At the SCAN+rVV10 level, GeSb₄Se₇ (P3̄m1) (uniaxial strain ε = +0.5% along [11̄00]) shows a strain energy of 0.129 meV atom⁻¹ and a longitudinal stress in uniaxial tension (+) or compression (−) of 0.369 GPa. According to rev-vdW-DF2, BN (P-6m2) (+3% uniaxial strain along [1-100], other dimensions held) has a strain energy of 20.78 meV atom⁻¹ and a longitudinal stress in uniaxial tension (+) or compression (−) of 24.80 GPa. According to GAM, KYbBr3 (Pm-3m) (+1.5% biaxial strain in the (111) plane, other dimensions held) (remark: 4f levels left out) has a strain energy of 1.712 meV atom⁻¹ and an avg. in-plane stress (+ = tension) of 0.677 GPa. According to GFN1-xTB (tight binding), W₂TiS₅Te (Cm) (under biaxial strain of -1% in the (001) plane) (remark: doubtful: it relaxed to a cell whose proportions differ from the given one's by over 8%) has a strain energy of 1.603 meV atom⁻¹ and an avg. in-plane stress (+ = tension) of -1.550 GPa. At the PET-OMAD-S+D3(BJ) (machine-learned potential) level, C₄H₅BrClN₃ (P1̄) (under biaxial strain of +4.5% in the (001) plane, other dimensions fixed) shows a strain energy of 4.853 meV atom⁻¹ and an avg. in-plane stress (+ = tension) of 1.289 GPa. At the GFN1-xTB (tight binding) level, laitakarite (Bi₄Se₃) (under biaxial strain of +1% in the (101̄0) plane) shows a strain energy of 1.339 meV atom⁻¹ and an avg. in-plane stress (+ = tension) of 0.780 GPa. At the r²SCAN+D3(BJ) level, Hf₃PtSe₈ (P1) (under biaxial strain of -2% in the (001) plane) shows a strain energy of 5.636 meV atom⁻¹ and an avg. in-plane stress (+ = tension) of -1.837 GPa. At the GFN1-xTB (tight binding) level, Ge (P43212) (-1.5% biaxial strain in the (100) plane) shows a strain energy of 3.964 meV atom⁻¹ and an avg. in-plane stress (+ = tension) of -1.944 GPa. At the DFT-PBEsol level, Mg₂AuInS₄ (I4̄2m) (under biaxial strain of +2% in the (001) plane) shows a strain energy of 2.812 meV atom⁻¹ and an avg. in-plane stress (+ = tension) of 0.986 GPa. At the r²SCAN+rVV10 level, PtSSe (P3m1) (under biaxial strain of +1.5% in the (0001) plane) shows a strain energy of 5.268 meV atom⁻¹ and an avg. in-plane stress (+ = tension) of 2.768 GPa. At the PBEsol+U level, CaNiF₆ (R3̄) (under biaxial strain of +2.4% in the (112̄0) plane) shows a strain energy of 2.562 meV atom⁻¹ and an avg. in-plane stress (+ = tension) of 1.287 GPa. At the DFT-r2SCAN level, Hf₃FeRh₂ (P4/mmm) (under biaxial strain of +2.4% in the (001) plane, other dimensions fixed) (remark: doubtful) shows a strain energy of 21.34 meV atom⁻¹. According to PET-OMat-S (machine-learned potential), LaNiSb (P6₃/mmc) (under biaxial strain of +2.4% in the (101̄0) plane) has a strain energy of 8.835 meV atom⁻¹ and an avg. in-plane stress (+ = tension) of 2.289 GPa. According to PET-OMat-S (machine-learned potential), Ga₃AlN₂As₂ (Pm) (under biaxial strain of -2% in the (001) plane) has a strain energy of 7.619 meV atom⁻¹ and an avg. in-plane stress (+ = tension) of -3.626 GPa. At the DFT-PBEsol level, MgZnO₂ (I4̄2d) (under biaxial strain of -0.75% in the (001) plane) shows a strain energy of 0.479 meV atom⁻¹ and an avg. in-plane stress (+ = tension) of -0.788 GPa. At the DFT-PBEsol level, Au₅Sn (R32) (under +3% shear between [0001] and [11̄00]) (remark: doubtful) shows a strain energy of 1.759 meV atom⁻¹. According to DFT-PBEsol, HgZn₄S₂Te₃ (R3m) (under biaxial strain of +1% in the (0001) plane) has a strain energy of 1.355 meV atom⁻¹ and an avg. in-plane stress (+ = tension) of 0.936 GPa. According to PET-MAD-S 1.6 (machine-learned potential), α-trilithium antimonide (under biaxial strain of +1.2% in the (0001) plane) has a strain energy of 1.535 meV atom⁻¹ and an avg. in-plane stress (+ = tension) of 1.015 GPa. At the GFN1-xTB (tight binding) level, In₄Ga₂AlP₇ (R3m) (uniaxial strain ε = +0.5% along [11̄00]) shows a strain energy of 0.143 meV atom⁻¹ and a longitudinal stress in uniaxial tension (+) or compression (−) of 0.391 GPa. According to PET-OMAD-S (machine-learned potential), AlGaO₃ (C2/c) (under biaxial strain of -1.6% in the (001) plane) has a strain energy of 5.289 meV atom⁻¹ and an avg. in-plane stress (+ = tension) of -5.511 GPa. At the optB88-vdW level, antiperovskite Sr₃SnO (Pm3̄m) (under +1.5% shear between [110] and [001]) shows a strain energy of 0.796 meV atom⁻¹ and a stress in shear of 0.626 GPa. At the PET-OMAD-S (machine-learned potential) level, Ba₅Ga₅Sn (P6̄m2) (under biaxial strain of +3.6% in the (0001) plane) shows a strain energy of 11.47 meV atom⁻¹ and an avg. in-plane stress (+ = tension) of 1.511 GPa. According to PET-MAD-S 1.6 (machine-learned potential), α-titanium aluminium carbide 312 (under biaxial strain of -3% in the (112̄0) plane, other dimensions fixed) has a strain energy of 29.73 meV atom⁻¹ and an avg. in-plane stress (+ = tension) of -13.25 GPa. At the SevenNet-0 (machine-learned potential) level, uranium diarsenide (UAs₂) (Pnma) (under biaxial strain of +1.2% in the (100) plane) shows a strain energy of 2.154 meV atom⁻¹ and an avg. in-plane stress (+ = tension) of 1.321 GPa.